DFT results

Formula  Space group  System  Functional  Remark  Result
tetragonal RbCaH2F  P4/mmm  ε_[100] = +0.8%, uniaxial  DSH  -  computed smallest direct gap 6.170 eV
Li2MgHgF6  R3  +3% uniaxial strain along [0001], other dimensions held  r2SCAN  without LO-TO splitting  highest zone-center phonon frequency 444 cm-1
orthorhombic Li2AgAuTiS4  I222  -  r2SCAN  -  volume 20.8 Å³/atom
CdY2Ag  P4/mmm  -  r2SCAN  without LO-TO splitting  highest zone-center phonon frequency 145 cm-1
tetragonal Rb2BaPtO4  I-4m2  -  r2SCAN+D3(BJ)-ATM  -  volume 18.4 Å³/atom
monoclinic HfSi3O8  C2/m  -  PBEsol  -  elastic Debye temperature 820.5 K
tetragonal Pt2AuIn  P4/mmm  -  PBEsol  -  computed band gap 0.00 eV
tetragonal AuPt3  I4/mmm  -  BEEF-vdW  -  volume 16.5 Å³/atom
ScSbO4  I41/a  -  PBEsol  -  hole mass (harmonic mean over directions) 2.383 m_e
orthorhombic ScLiGaAl  Pmmm  -  r2SCAN+SOC  -  volume 17.2 Å³/atom
rhombohedral ZnRhF6  R-3  -  r2SCAN  -  largest spin moment on one atom 0.641 μB
tetragonal BeZn3S4  I-42m  -  SG4  -  volume 17.8 Å³/atom
rhombohedral Mg3ZnSn2O8  R-3m  -  r2SCAN+D3(BJ)  -  mean electron effective mass 0.28 m_e
tetragonal MgGa2Ge2  I4/mmm  -  MACE-MPA-0 (machine-learned potential)  without LO-TO splitting  highest zone-center phonon frequency 210 cm-1
cubic CuZn3Te4  P-43m  ε_biax = +2% in the (110) plane, all other strains zero  PBEsol  -  density of states within about 0.2 eV of the Fermi level 0.502 states/eV per atom; energy relative to the unstrained cell 7.491 meV/atom; mean in-plane stress, positive in tension 2.142 GPa
rhombohedral Zr2Ir3Cd2  R-3m  -  HSE06  -  volume 18.8 Å³/atom